Computed values

With WC, we obtain for the neutral Fe vacancy in CaFe2Al3 (#63) (24-atom simulation cell) a density of states within about 0.4 eV of the Fermi level of 0.753 states/eV per atom, a spin polarisation near the Fermi level of -26.54 %, a net spin moment of the cell of 10.16 μB and a largest spin moment on one atom of 1.634 μB. With r²SCAN, we obtain for the (11-20) surface of MgAu2ZnAl (P3m1) (8.9 Å film) a mean distance to the nearest neighbour of 2.563 Å, a distance between the film's outermost nuclei of 6.914 Å and a shortest distance between two atoms of 2.502 Å. Calculations on CuAgIn2Sn2Se8 (#44) with mBEEF yield a calculated band gap of 0.26 eV. Calculations on Y at the La position in LaH2I (#164) (with 25% yttrium) with HSE06+D3 yield a lattice constant a of 4.026 Å, a lattice constant c of 11.43 Å, a mean distance from the doped site to its 7 nearest neighbours of 2.384 Å and a change in volume per atom of -3.622 %. Calculations on TbTaO4 (C2/c) with PBEsol yield a net magnetic moment of 1.00 μB/atom. With PBEsol, we obtain for Sn substituting for In (next to 3 P and 1 Sb) in In3GaP2Sb2 (P3m1) (16.7% Sn) (remark: doubtful) a net spin moment of the cell of 0.100 μB and a largest spin moment on one atom of 0.028 μB. Calculations on the (11-20) surface of Mg2Cd3STe4 (R3m) (6.7 Å film) with HISS yield a calculated smallest direct gap of 2.943 eV. Calculations on MgPb2S2Se (P-3m1) with PBEsol yield a volume of 23.8 Å³/atom. With r²SCAN, we obtain for a neutral interstitial B atom in Mg12PdIn3 (#123) (32-atom supercell, referenced to the pure elements) a formation energy of 1.36 eV. With PBEsol, we obtain for a neutral Pt vacancy (site 3 of 5) in TaFePt14 (P4/mmm) (32-atom cell, from the pure elements) a formation energy of 1.94 eV. With LDA, we obtain for TiZr2TaSe8 (#10) a density of states within about 0.4 eV of the Fermi level of 0.409 states/eV per atom. With OFR2, we obtain for BaSrAl4S8 (C222) a mean electron effective mass of 0.72 m_e. With HSE06, we obtain for the neutral Tl vacancy (next to 4 Br, 2 I and 1 Tl) in Tl5Br3I2 (#12) (30-atom supercell, referenced to the pure elements) (remark: doubtful: it includes the strain energy of another functional's geometry) a formation energy of 2.25 eV. Calculations on a neutral S interstitial in Rb2Pt3S4 (#69) (36-atom supercell, referenced to the pure elements) with r2SCAN+D3(BJ) yield a formation energy of 0.47 eV. With PBEsol, we obtain for the (110) face of MnFeAl (#129) (t_film = 7.9 Å) a net magnetic moment of 0.62 μB/atom. Calculations on the (10-10) surface of Nb2Cu3Al (P63/mmc) (4.3 Å film) with r²SCAN yield a work function of 3.88 eV. Calculations on the (110) face of Sr2Zr3O8 (#12) (t_film = 16.9 Å) with LDA yield an electron affinity of 1.90 eV. Calculations on In7GaAs4Sb4 (#6) with B3LYP yield a calculated gap between filled and empty levels of 0.153 eV. Calculations on the (11-20) face of KPbP (#186) (t_film = 8.3 Å) with PBEsol yield an ionization energy of 3.06 eV. Calculations on the (100) face of VRh (#65) (t_film = 14.4 Å) with HSE06 yield a density of states within about 0.2 eV of the Fermi level of 0.566 states/eV per atom. With r2SCAN+D3(BJ), we obtain for a two-dimensional structure of TiAsS4 (#10) (thickness of 2 layers) a mean distance to the nearest neighbour of 2.412 Å, a height between the outermost atoms of 8.583 Å and a mean spacing of the layers of 5.784 Å. Calculations on the (10-10) surface of AuCoO2 (R-3m) (8.3 Å film) with PBEsol yield a largest spin moment on one atom of 1.870 μB. Calculations on the (10-10) face of KTl (#194) (t_film = 13.9 Å) with PBEsol (remark: doubtful) yield a work function of 2.44 eV. Calculations on the (010) face of LiCaGaN2 (#14) (t_film = 3.4 Å) with PET-OMat-S (machine-learned potential) yield a surface energy of 1.09 J/m2.